[RPBE] pseudomorphic Ti on clean cubic TaN(100) (remark: the same calculation in r2SCAN+rVV10 missed its lab check on wetting; depends on the slab's thickness, as the crystal is unstable; a layer relaxed to another structure in this method; a soft, vacancy-free slab, unlike the real crystal): formation energy per atom of monolayer 1 relative to the unstrained bulk metal (negative = wetting) = -0.18 eV, change in surface energy on adding the first monolayer, relative to the bulk metal = -0.29 J/m², per-atom atomization energy of the first adsorbed monolayer, to free atoms and the bare substrate = 4.99 eV